Computed values

Formula; System; Functional; Remark; Result
wurtzite-phase Al0.67Sc0.33N(0001) layer between two tungsten (110) contacts held at the same potential; 8 cation planes thick, ordered alloy with zigzag chains of the rarer cation, bcc W strained to fit the film, abrupt single-domain model, with 1/3 N added for each outermost cation at its top interface, polarized away from the top interface, at the interface that the polarization points away from; r2SCAN+rVV10; not checked against measurements; "distance along the interface normal from the film's last cations to the 1st electrode layer 2.72 Å; buckling of the interfacial electrode plane 0.82 Å; total Bader charge in the interface-side half of the electrode slab 7.83 e/nm²; average net Bader charge of the outermost N in the film -1.85 e; largest outward offset of the film's N from its terminal cation layer 2.80 Å"
wurtzite Al0.67Sc0.33N(0001) film sandwiched between Ti-terminated TiN(111) electrodes under short-circuit conditions; 8 cation planes thick, ordered alloy with zigzag chains of the rarer cation, rock-salt TiN strained to fit the film, abrupt single-domain model, with Mo in place of the metal of the electrode's first plane at its top interface, polarized toward the top interface, at the interface that the polarization points toward; r2SCAN+rVV10; "not checked against measurements; the electrode is strained by up to 5.6%"; "distance along the interface normal from the film's last cations to the 1st electrode layer 2.58 Å; buckling of the interfacial electrode plane 0.31 Å; total Bader charge in the interface-side half of the electrode slab -2.58 e/nm²; average net Bader charge of the outermost N in the film -2.21 e; largest outward offset of the film's N from its terminal cation layer -0.48 Å"
ferroelectric o-phase (Pca21) HfO2 (111) layer between two grounded Ru (0001) contacts; 6 cation planes thick, hcp Ru strained to fit the film, abrupt single-domain model, polarization counted from cubic fluorite, with 1/2 O removed and 1/2 F added for each outermost cation at its top interface, polarized away from the top interface, at the interface that the polarization points away from; r2SCAN+rVV10; not checked against measurements; "distance along the interface normal from the film's last cations to the 1st electrode layer 2.95 Å; buckling of the interfacial electrode plane 0.17 Å; total Bader charge in the interface-side half of the electrode slab -0.44 e/nm²; average net Bader charge of the outermost F in the film -0.79 e; average net Bader charge of the outermost O in the film -1.26 e; largest outward offset of the film's F from its terminal cation layer 0.97 Å"
ferroelectric o-phase (Pca21) Hf0.5Zr0.5O2 (001) layer between two grounded Ag (110) contacts; film of 8 cation layers, cation-ordered alloy, lattice-matched fcc Ag, sharp interfaces and one domain, cubic fluorite as the P = 0 reference, at the interface into which the polarization points; r2SCAN+rVV10; "not checked against measurements; the electrode is strained by up to 6.8%; an electrode reconstructed"; "distance along the interface normal from the film's last cations to the 1st electrode layer 2.46 Å; buckling of the interfacial electrode plane 0.56 Å; total Bader charge in the interface-side half of the electrode slab -1.47 e/nm²; average net Bader charge of the outermost O in the film -1.28 e; largest outward offset of the film's O from its terminal cation layer 0.49 Å"
(001)-oriented SrRuO3/P4mm-PbTiO3/SrRuO3 heterostructure with SrO-terminated electrodes under short-circuit boundary conditions; 17 cation planes thick, ending in TiO2, cubic perovskite SrRuO3 strained to fit the film, abrupt single-domain model, with Nb in place of all the outermost cations at its top interface, polarized away from the top interface, at the interface that the polarization points toward; r2SCAN+rVV10; not checked against measurements; "distance along the interface normal from the film's last cations to the 1st electrode layer 1.94 Å; buckling of the interfacial electrode plane 0.28 Å; total Bader charge in the interface-side half of the electrode slab -0.39 e/nm²; average net Bader charge of the outermost O in the film -1.29 e; largest outward offset of the film's O from its terminal cation layer -0.20 Å"
short-circuited TiB2(0001)/Ga0.67Sc0.33N(0001)/TiB2(0001) capacitor with a wurtzite film and B-terminated electrodes; 8 cation planes thick, ordered alloy with zigzag chains of the rarer cation, AlB2-type TiB2 strained to fit the film, single domain, at the interface that the polarization points away from; r2SCAN+rVV10; "not checked against measurements; the electrode is strained by up to 5.3%; an electrode reconstructed; an interface reacted"; "distance along the interface normal from the film's last cations to the 1st electrode layer 2.50 Å; buckling of the interfacial electrode plane 1.09 Å; total Bader charge in the interface-side half of the electrode slab 10.54 e/nm²; average net Bader charge of the outermost N in the film -1.93 e; largest outward offset of the film's N from its terminal cation layer 2.88 Å"
MFM capacitor at 0 V (ferroelectric: tetragonal P4mm BaTiO3 (001), both electrodes: Pt (001)); 17 cation planes thick, ending in BaO, fcc Pt strained to fit the film, abrupt single-domain model, with Ca in place of all the outermost cations at its top interface, polarized away from the top interface, reached by spontaneous reversal from the opposite polarity, at the interface that the polarization points toward; r2SCAN+rVV10; not checked against measurements; "distance along the interface normal from the film's last cations to the 1st electrode layer 3.13 Å; buckling of the interfacial electrode plane 0.04 Å; total Bader charge in the interface-side half of the electrode slab -1.68 e/nm²; average net Bader charge of the outermost O in the film -1.23 e; largest outward offset of the film's O from its terminal cation layer -0.16 Å"
ferroelectric o-phase (Pca21) ZrO2 (111) layer between two grounded Re (0001) contacts; 6 cation planes thick, hcp Re strained to fit the film, abrupt single-domain model, polarization counted from cubic fluorite, at the interface that the polarization points toward; r2SCAN+rVV10; not checked against measurements; "distance along the interface normal from the film's last cations to the 1st electrode layer 2.71 Å; buckling of the interfacial electrode plane 0.20 Å; total Bader charge in the interface-side half of the electrode slab 0.28 e/nm²; average net Bader charge of the outermost O in the film -1.29 e; largest outward offset of the film's O from its terminal cation layer 1.07 Å"
(0001)-oriented wurtzite-type Al0.67Sc0.33N between Ru(0001) electrodes at zero bias; 10 cation planes thick, ordered alloy with zigzag chains of the rarer cation, hcp Ru strained to fit the film, abrupt single-domain model, at the interface that the polarization points away from; r2SCAN+rVV10; not checked against measurements; "distance along the interface normal from the film's last cations to the 1st electrode layer 2.56 Å; buckling of the interfacial electrode plane 0.21 Å; total Bader charge in the interface-side half of the electrode slab 2.04 e/nm²; average net Bader charge of the outermost N in the film -1.92 e; largest outward offset of the film's N from its terminal cation layer 0.81 Å"
shorted capacitor of tetragonal (P4mm) BaTiO3 (001) on SrO-ended SrRuO3(001) and under Ag(001); 17 cation planes thick, ending in TiO2, cubic perovskite SrRuO3 and fcc Ag strained to fit the film, abrupt single-domain model, polarized away from the top interface, reached by spontaneous reversal from the opposite polarity, at the interface that the polarization points toward; r2SCAN+rVV10; not checked against measurements; "distance along the interface normal from the film's last cations to the 1st electrode layer 1.88 Å; buckling of the interfacial electrode plane 0.14 Å; total Bader charge in the interface-side half of the electrode slab 0.45 e/nm²; average net Bader charge of the outermost O in the film -1.32 e; largest outward offset of the film's O from its terminal cation layer -0.11 Å"
a shorted capacitor of polar (Pca21) ZrO2 (001) between Hf(0001) electrodes; 8 cation planes thick, hcp Hf strained to fit the film, abrupt single-domain model, polarization counted from cubic fluorite, at the interface that the polarization points away from; r2SCAN+rVV10; not checked against measurements; "distance along the interface normal from the film's last cations to the 1st electrode layer 2.89 Å; buckling of the interfacial electrode plane 0.32 Å; total Bader charge in the interface-side half of the electrode slab 5.70 e/nm²; average net Bader charge of the outermost O in the film -1.40 e; largest outward offset of the film's O from its terminal cation layer 1.71 Å"
ferroelectric o-phase (Pca21) ZrO2 (001) layer between two grounded W (110) contacts; 8 cation planes thick, bcc W strained to fit the film, abrupt single-domain model, polarization counted from cubic fluorite, with 1/2 O added for each outermost cation at its top interface, polarized away from the top interface, at the interface that the polarization points away from; r2SCAN+rVV10; not checked against measurements; "distance along the interface normal from the film's last cations to the 1st electrode layer 2.98 Å; buckling of the interfacial electrode plane 0.26 Å; total Bader charge in the interface-side half of the electrode slab 6.68 e/nm²; average net Bader charge of the outermost O in the film -1.23 e; largest outward offset of the film's O from its terminal cation layer 1.79 Å"
(0001)-oriented wurtzite-type Zn0.67Mg0.33O between Zr(0001) electrodes at zero bias; 8 cation planes thick, ordered alloy with zigzag chains of the rarer cation, hcp Zr strained to fit the film, single domain, at the interface that the polarization points toward; r2SCAN+rVV10; "not checked against measurements; an interface reacted; the film reconstructed here"; "distance along the interface normal from the film's last cations to the 1st electrode layer 2.33 Å; buckling of the interfacial electrode plane 0.44 Å; total Bader charge in the interface-side half of the electrode slab 18.29 e/nm²; average net Bader charge of the outermost O in the film -1.49 e; largest outward offset of the film's O from its terminal cation layer 3.75 Å"
shorted capacitor of polar (Pca21) Hf0.5Zr0.5O2 (001) on Ti-ended TiN(111) and under RuAl(110); 8 cation planes thick, ordered alloy, rock-salt TiN and CsCl-type RuAl strained to fit the film, abrupt single-domain model, polarization counted from cubic fluorite, polarized away from the top interface, at the interface that the polarization points toward; r2SCAN+rVV10; "not checked against measurements; the film became distorted at an interface; the film reconstructed here"; "distance along the interface normal from the film's last cations to the 1st electrode layer 2.64 Å; buckling of the interfacial electrode plane 0.18 Å; total Bader charge in the interface-side half of the electrode slab 5.94 e/nm²; average net Bader charge of the outermost O in the film -1.41 e; largest outward offset of the film's O from its terminal cation layer 1.56 Å"
MFM capacitor at 0 V (ferroelectric: tetragonal P4mm PbZr0.5Ti0.5O3 (001), both electrodes: Pt (001)); 16 cation planes thick, ending in (Zr,Ti)O2 below and PbO above, ordered alloy, fcc Pt strained to fit the film, abrupt single-domain model, polarized toward the top interface, at the interface that the polarization points toward; r2SCAN+rVV10; not checked against measurements; "distance along the interface normal from the film's last cations to the 1st electrode layer 2.65 Å; buckling of the interfacial electrode plane 0.01 Å; total Bader charge in the interface-side half of the electrode slab -1.92 e/nm²; average net Bader charge of the outermost O in the film -1.20 e; largest outward offset of the film's O from its terminal cation layer -0.46 Å"
bottom W(110) / wurtzite Al0.67Sc0.33N (0001) / top Al(111) capacitor at short circuit; 8 cation planes thick, ordered alloy with zigzag chains of the rarer cation, bcc W and fcc Al strained to fit the film, abrupt single-domain model, polarized toward the top interface, at the interface that the polarization points away from; r2SCAN+rVV10; not checked against measurements; "distance along the interface normal from the film's last cations to the 1st electrode layer 2.57 Å; buckling of the interfacial electrode plane 0.27 Å; total Bader charge in the interface-side half of the electrode slab 3.20 e/nm²; average net Bader charge of the outermost N in the film -2.01 e; largest outward offset of the film's N from its terminal cation layer 0.90 Å"
shorted capacitor of tetragonal (P4mm) BaTiO3 (001) on SrO-ended SrRuO3(001) and under Pd(001); 17 cation planes thick, ending in TiO2, cubic perovskite SrRuO3 and fcc Pd strained to fit the film, abrupt single-domain model, polarized away from the top interface, at the interface that the polarization points toward; r2SCAN+rVV10; not checked against measurements; "distance along the interface normal from the film's last cations to the 1st electrode layer 1.87 Å; buckling of the interfacial electrode plane 0.11 Å; total Bader charge in the interface-side half of the electrode slab 0.55 e/nm²; average net Bader charge of the outermost O in the film -1.32 e; largest outward offset of the film's O from its terminal cation layer -0.09 Å"
shorted MIM capacitor with a monoclinic (P21/c) HfO2(001) dielectric and Ir(110) electrodes; 8 cation planes thick, clamped to the polar phase's lattice, twofold axis a along the polar phase's long axis, fcc Ir strained to fit the film, abrupt single-domain model, at the narrower of its two interfaces; r2SCAN+rVV10; not checked against measurements; "distance along the interface normal from the film's last cations to the 1st electrode layer 2.64 Å; buckling of the interfacial electrode plane 0.37 Å; total Bader charge in the interface-side half of the electrode slab -0.28 e/nm²; average net Bader charge of the outermost O in the film -1.17 e; largest outward offset of the film's O from its terminal cation layer 1.07 Å"